hexagonal Ag1 Ru3 S3 (space group No. 176), same cell size and shape as Mo3AgS3; SCAN; density of states within about 0.4 eV of the Fermi level 0.681 states/eV per atom